Computed values

At the DFT (LDA) level, ordered Mg2Si0.5Ge0.5O4 [F-43m, no. 216] (remark: doubtful: it includes the strain energy of another functional's geometry) shows an E_mix (ref. Mg2SiO4 and Mg2GeO4, both Fd-3m) of 4.474 meV/atom.